First-principles data

compound, space group, case, method, remark, result
adsorbate-free (-111) face of monoclinic-phase ZrO2, -, "band of the Hf-Cl stretch of Cl bonded to Hf (one mode per cell) at the reacting site after the step HfCl3* → HfCl2* + Cl* (earlier: HfCl4 dissociates at its bond to Cl), 1.3 nm² surface cell", rev-vdW-DF2, "not checked against measurements; the product may have lower forms; less sure, as it couples to atoms that were held", "infrared intensity (per cell, field normal to the surface) 14 km/mol"
amorphous InGaZnO_x (In/Ga/Zn molar ratio 2/3/1), -, "O atom (neighbours Ga at 1.84 Å (which has 4 O), Ga at 2.03 Å (5 O), Ga at 2.16 Å (5 O), In at 2.25 Å (6 O)), sample 1, generated by quenching, no defect introduced, smeared by 1 eV, energy axis anchored to the peak position measured for ZnO", r²SCAN with half a core hole, such values missed their lab check; a learned potential made the glass, onset of the O K-edge absorption (where the cross-section reaches 0.25 Mb) 532.77 eV; centroid of the O K-edge absorption (over 528 to 548 eV) 538.99 eV; peak energy of the O K-edge absorption (1st of 3 peaks) 535.3 eV; peak energy of the O K-edge absorption (2nd of 3 peaks) 537.5 eV; peak energy of the O K-edge absorption (3rd of 3 peaks) 541.7 eV
reaction Ir(CH2CHCHCH2)(Cp)* → Ir(cyclo[CCHCHCHCH])(CH2CHCHCH2)* + H* on Ir(111) precovered with 5.6 CO per nm², -, supercell area of 1.61 nm², harmonic transition-state theory on r²SCAN+rVV10//rev-vdW-DF2, "the same calculation in rev-vdW-DF2 missed its lab check on clean surfaces' barriers; the barrier may be too low, as DFT didn't follow the whole path; may be too fast, as any rise to the separated fragments isn't counted", log10 of the forward rate constant in s⁻¹ (200 °C) 11.3; log10 of the forward rate constant in s⁻¹ (300 °C) 11.6; log10 of the forward rate constant in s⁻¹ (400 °C) 11.8
hydroxylated α-Al2O3(0001) substrate with 5.1 × 10¹⁴ terminal and 5.1 × 10¹⁴ bridging OH groups per cm², -, "C atom (in C9H17N2Zr; bonded to H, 2 C and Zr; one of 5 alike) of the adsorbed product of the step O-H* + ZrCp(NMe2)3 → O-Zr(C5H5)(NMe2)2* + HNMe2, surface coverage 0.73 nm⁻²", r²SCAN ΔSCF on r²SCAN+rVV10 geometries, not checked against measurements; the product may have lower forms, "core-level C 1s binding-energy shift (relative to C bonded to H, 2 C and Zr in gaseous ZrCp(NMe2)3) 0.77 eV; initial-state part of the C 1s shift (relative to C bonded to H, 2 C and Zr in gaseous ZrCp(NMe2)3) 1.43 eV; final-state (screening) part of the C 1s shift (relative to C bonded to H, 2 C and Zr in gaseous ZrCp(NMe2)3) -0.66 eV"
Re atom occupying an Ru site in amorphous Ru70Ta30, -, "sample mean, one value per site", PBEsol on r²SCAN geometries, not checked against measurements; a learned potential made the glass, substitution energy (against bulk Re and bulk Ru) 0.18 eV
reaction Ru(tmm)(CO)3* → Ru(tmm)(CO)2* + CO* on Ru(10-15) precovered with 2.4 tmm per nm², -, "1.69 nm² cell, tmm: trimethylenemethane", RPBE//rev-vdW-DF2, the clean surface's value is doubtful, "energy of the transition state less that on the clean surface, both relative to the gas 2.94 eV"
gas-phase dissociative ionization e⁻ + AsMe2(OiPr) → AsMe2⁺ + OiPr + 2 e⁻, -, -, CCSD(T)//ωB97X-D3(BJ), not checked against measurements, thermochemical threshold energy at 0 K 11.10 eV
gas-phase dissociation SeMe(NiPr2) → SeMe + NiPr2, -, -, CCSD(T)//ωB97X-D3(BJ), not checked against measurements, bond dissociation energy at 0 K 2.02 eV
molybdenite (molybdenum disulphide), P6_3/mmc, "defect pair of rhenium incorporated on the molybdenum sublattice and hydrogen at an interstitial site, 2H polytype, at the measured lattice, charge 0, Cs symmetry, local vibrational mode: the highest of 3, mainly a stretch of S-H", PBEsol, -, harmonic wavenumber 1925 cm-1
clean Rh(111) single-crystal surface, -, "ordered monolayer of the phosphonic acid C10H6F17O3P (R-PO(OH)2 → RPO3* + H2, R = 1H,1H,2H,2H-perfluorodecyl), packing density 2.68 molecules/nm², 1 per supercell", rev-vdW-DF2, -, number of gauche bonds in the tails 0 per cell; mean number of bonds to the surface 3 per molecule; mean bond length from the molecule's O to the surface's Rh 2.05 Å
gas-phase reaction Nb(CH(CH3)2)F4 → NbF4 + CH(CH3)2, -, -, B2GP-PLYP-D3(BJ)//ωB97X-D3(BJ), not checked against measurements, bond dissociation energy at 0 K 2.17 eV
silicon carbide, F-43m, "As dopant on the Si sublattice at the C-core Lomer dislocation (pure edge), Burgers vector 1/2⟨110⟩, line along ⟨110⟩, glide plane (001), core structure: 5/7 ring, one defect per 12.3 Å of line", dielectric-dependent r²SCAN hybrid on r²SCAN geometries, the same calculation in r2SCAN missed its lab check in Si; the crystal between the cell's cores is strongly sheared, "binding energy to the dislocation (positive if they attract, charge +1) 0.07 eV"
reaction 2 Ni(iPr-amd)2(g) + 7 AlI3(g) + 13/2 H2(g) → Ni2Al3(s) + 4 Al(iPr-amd)I2(g) + 13 HI(g), -, "iPr-amd: N,N'-diisopropylacetamidinate", ωB97M-V with measured sublimation enthalpies and rev-vdW-DF2's formation energy of the solid, this method missed its lab check, reaction enthalpy at 298 K -1.62 eV
exchange reaction SiBr4(g) + In(CH3)3(g) → SiBr3CH3(g) + In(CH3)2Br(g), -, -, PW6B95-D3(BJ)//ωB97X-D3(BJ), not checked against measurements, reaction enthalpy at 298 K -117.5 kJ/mol
heterostructure of SiO2 on 4H-SiC with (11-20) substrate orientation, -, Si atom (bonded to 3 C at 1.88 Å and 1 Si at 2.15 Å; bonded to the added Si; 6.8 Å into the 4H-SiC from the interface) at Si on C's site (charge 0; 6.8 Å into the 4H-SiC from the interface) in a stack, r²SCAN ΔSCF on HSE06 geometries, atoms' shifts narrowly missed their lab check; one small model of the interface; the frozen core made Si's shifts 12% too large in test molecules, core-level Si 2p binding-energy shift (relative to the same atom without the defect) -0.74 eV
wurtzite GaN, P63mc, "Mn on Ga's site next to Si on Ga's site, in its lowest form at each charge", HSE06, the pair may not be bound; its two charges lie on unlike sites or axes; not checked against measurements, transition level above the valence band top at a hydrostatic volume change of -1.5% (+2/+1) 0.471 eV; transition level above the valence band top at a hydrostatic volume change of +1.5% (+2/+1) 0.437 eV; transition level above the valence band top at -2% biaxial strain in the (001) plane (+2/+1) 0.365 eV; transition level above the valence band top at +2% biaxial strain in the (001) plane (+2/+1) 0.356 eV; transition level above the valence band top at -1% strain under uniaxial stress along [100] in the most favourable orientation (+2/+1) 0.425 eV; transition level above the valence band top at +1% strain under uniaxial stress along [100] in the most favourable orientation (+2/+1) 0.444 eV
(101)-oriented alpha-cristobalite SiO2 with a silanol number of 4.9 OH/nm2 (all single silanols), -, "reaction OH* + AcOH → OAc* + H2O (surface group's replacement), cell area 1.63 nm²", r²SCAN+rVV10, not checked against measurements, "adsorption energy before reaction (negative if bound) -0.98 eV; reaction energy (from the separated reactants to the separated products) -0.01 eV; reaction energy (from the separated reactants to the adsorbed products, before desorption) -0.51 eV; desorption energy of the gaseous product 0.50 eV"
one Pd atom replacing one Si atom 4.2 Å under the Si-terminated (10-12) face of TaSi2, -, -, r²SCAN+rVV10 on rescaled rev-vdW-DF2 geometries, the same calculation in rev-vdW-DF2 missed its lab check on pure metals, "substitution energy (Pd taken from solid Pd, Si returned to solid Si) 1.37 eV"
a-In-Zn-O (cation ratio In:Zn = 5:1), -, "O atom (bonded to 2 In and 2 Zn; 3.53 Å from the defect) at an O vacancy holding two H (charge +2; as one H on metal and a hydroxyl; the missing O was bonded to 3 In; nearest metals In at 2.0 Å, In at 2.1 Å, In at 2.3 Å, Zn at 3.4 Å and In at 3.6 Å)", HSE06 on r²SCAN geometries, such values missed their lab check; a learned potential made the glass, quadrupole coupling C_Q of ¹⁷O 2.17 MHz
rhombohedral LaAlO3, R-3c, "Hf on Al's site next to N on O's site, in its lowest form at each charge", HSE06, "rough, as the host's stress is far from linear; not checked against measurements", "lowest principal value of the elastic dipole (positive if it expands the crystal) (charge +2, Fermi level at the valence band top) 10.5 eV; middle principal value of the elastic dipole (positive if it expands the crystal) (charge +2, Fermi level at the valence band top) 26.5 eV; highest principal value of the elastic dipole (positive if it expands the crystal) (charge +2, Fermi level at the valence band top) 34.4 eV"
bare hexagonal La2O3(0001), -, "Cl atom (bonded to Hf, and to La of the surface; one of 2 alike) of intact adsorbed HfCl4, coverage 0.83 per nm²", r²SCAN+rVV10, -, bond length Cl-Hf 2.42 Å; bond length Cl-La (to the surface) 3.18 Å; height above the adsorbate-free surface's top heavy atom 2.6 Å
a-Ga-Zn-O (cation ratio Ga:Zn = 1:5), -, "Ga atom (bonded to 5 O; 3.76 Å from the defect) at interstitial H (charge -1; as a hydroxyl; nearest metals Zn at 2.3 Å, Zn at 2.3 Å, Zn at 2.4 Å, Zn at 2.4 Å and Zn at 2.5 Å)", LAK on r²SCAN geometries, "such values missed their lab check; a learned potential made the glass; it may ionize in a larger cell; metals trap two of the electrons, and in HSE06 such forms are almost never as stable as charge +1; includes a lasting rearrangement of the glass", quadrupole coupling C_Q of ⁷¹Ga 5.9 MHz
the third intermediate in the aqueous cleavage of the Si-O bond of Si(OSiH3)(OH)2-OSiH3 (a cluster model of SiO2) by water, -, "4 further explicit waters, in pure water, associative path; at this point: adduct", ωB97M-V/SMD//B3LYP-D4, -, Si-O Wiberg bond order (bond to the leaving group) 0.30; intrinsic atomic orbital charge on the central Si 1.87 e; intrinsic atomic orbital charge on the leaving O -0.85 e
"hydroxylated monoclinic HfO2(-111), with 2.3 terminal OH, 2.3 bridging OH and 2.3 H2O per nm²", -, "Br atom (bonded to Hf of the surface; accepting 2 H bonds from O) of reacted HBr (split into Br (on Hf) and H (on O)), coverage 0.76 per nm²", r²SCAN ΔSCF on r²SCAN+rVV10 geometries, not checked against measurements; other products may be lower, core-level Br 3d5/2 binding-energy shift (relative to Br bonded to H in gaseous HBr) -4.06 eV; initial-state part of the Br 3d5/2 shift (relative to Br bonded to H in gaseous HBr) -1.76 eV; final-state (screening) part of the Br 3d5/2 shift (relative to Br bonded to H in gaseous HBr) -2.30 eV
reaction Ni(iPr-amd)2* + H* → Ni(iPr-amd)* + HiPr-amd* on Ni/Si-terminated NiSi(010) (axes b < a < c), -, "HiPr-amd: N,N'-diisopropylacetamidine, iPr-amd: N,N'-diisopropylacetamidinate", r²SCAN+rVV10//rev-vdW-DF2, this method puts whole depositions too far uphill; the surface itself rearranges, reaction energy (each species adsorbed separately) -2.53 eV
a-In-Ga-O (cation ratio In:Ga = 1:1), -, "O atom (bonded to 1 In and 3 Ga; 2.95 Å from the defect) at an O vacancy holding two H (charge +2; as one H on metal and a hydroxyl; the missing O was bonded to 3 Ga; nearest metals Ga at 1.9 Å, Ga at 2.0 Å, Ga at 2.4 Å, In at 3.3 Å and Ga at 3.3 Å)", HSE06 on r²SCAN geometries, such values missed their lab check; a learned potential made the glass, quadrupole coupling C_Q of ¹⁷O -3.40 MHz
homogeneous gas reaction SnCl2 + SiCl2 → Sn(SiCl3)Cl (bond insertion), -, -, r²SCAN-D4//ωB97X-D3(BJ), -, reaction enthalpy at 298 K -116.1 kJ/mol
reaction of SiHCl(NH2)2 with NH3 to form SiH(NH2)3 and HCl in the gas phase, -, -, ωB97X-D3(BJ), -, Si-Cl distance (reacting bond in the first reactant) 2.07 Å; Si-Cl Mayer bond order (reacting bond in the first reactant) 1.10; Hirshfeld charge on the Si in the first reactant 0.41 e; H-N distance (reacting bond in the second reactant) 1.01 Å; H-N Mayer bond order (reacting bond in the second reactant) 1.00
pre-reactive complex for the silylation reaction RhCl3 + Si2Cl6 → Rh(SiCl3)Cl2 + SiCl4 in the gas phase, -, S = 0, ωB97X-D3(BJ), -, Si-Cl distance (bond that the reaction forms) 3.17 Å; Si-Cl Mayer bond order (bond that the reaction forms) 0.10
hydroxyl-covered wurtzite-type ZnO(0001) bearing 5.6 bridge-bonded OH groups per square nanometer, -, "surface O atom (bonded to Zn, and to Si of the adsorbate; accepting an H bond from O; 0.6 Å above the adsorbate-free surface's top heavy atom) beside reacted SiH2I2 (split into SiH2 (on O) and 2 × I (on Zn)), surface coverage 0.92 nm⁻²", r²SCAN ΔSCF on r²SCAN+rVV10 geometries, "its lab check passed, but had no case like this; the slab has an unscreened polarization field; the slab's own field lowers the top's lines by roughly 0.2 eV against the substrate's; other products may be lower", "core-level O 1s binding energy (from the vacuum level of the adsorbate-free surface, calibrated to one measured line) 533.74 eV; core-level O 1s binding-energy shift (relative to the substrate's own line) 0.46 eV; initial-state part of the O 1s shift (relative to the substrate's own line) -0.45 eV"
pre-reaction complex of the gas-phase ligand exchange GaH(C2H5)2 + BH3 → GaH2(C2H5) + BH2CH2CH3, -, S = 0, PBE0-D3(BJ)//ωB97X-D3(BJ), not checked against measurements, enthalpy at 298 K relative to the separated reactants -164.9 kJ/mol
MgO, Fm-3m, "Ti on Mg's site next to a vacancy of O, charge +1, spin 1/2, about C2v symmetry, nucleus: Mg with 5 O at 2.06 to 2.14 Å, 3.0 Å from the atom with the most spin, mean of 2 alike", PBEsol on HSE06 geometries, the isotropic part lacks core polarization, isotropic ²⁵Mg hyperfine coupling a 1.71 MHz; axial ²⁵Mg hyperfine coupling b (A∥ = a + 2b) -0.19 MHz